Calculated properties

HfSi₅C₆ (No. 156) | PET-MAD-S 1.6 (machine-learned potential) (remark: without LO-TO splitting) | highest zone-center phonon frequency 916 cm⁻¹
Fe₇Co₅Ni₂ (No. 10) | EAM (force field) (remark: without LO-TO splitting) | highest zone-center phonon frequency 305 cm⁻¹